With r2SCAN+SOC, we obtain for ScNi2In in Fm-3m (remark: not checked against measurements) a (ħω_p)² of 28.6 eV². Calculations on Cu₂YSi₂ in No. 139 with DFT (r2SCAN) (remark: not checked against measurements) yield a square of the intraband plasma energy along the a axis of 25.6 eV² and a square of the intraband plasma energy along the c axis of 25.6 eV². Calculations on D022 Ni₃Ta with RPBE (remark: not checked against measurements) yield a square of the intraband plasma energy along the a axis of 18.3 eV² and a square of the intraband plasma energy along the c axis of 13.9 eV². Calculations on hafnium lead carbide MAX phase with DFT (r2SCAN) (remark: not checked against measurements) yield a square of the intraband plasma energy along the a axis of 38.3 eV² and a square of the intraband plasma energy along the c axis of 8.84 eV². With r2SCAN+SOC, we obtain for Au₂Y in No. 139 (remark: not checked against measurements) a square of the intraband plasma energy along the a axis of 22.5 eV² and a square of the intraband plasma energy along the c axis of 23.8 eV². Calculations on alpha-ThSi2-type lanthanum disilicide with r2SCAN+SOC (remark: not checked against measurements) yield a square of the intraband plasma energy along the a axis of 25.7 eV² and a square of the intraband plasma energy along the c axis of 22.8 eV². With DFT (r2SCAN), we obtain for Pd₂YSi₂ in No. 139 (remark: not checked against measurements) a square of the intraband plasma energy along the a axis of 22.3 eV² and a square of the intraband plasma energy along the c axis of 48.2 eV². With DFT-PBEsol, we obtain for NaTl-type ZnLi (remark: not checked against measurements) a (ħω_p)² of 62.9 eV².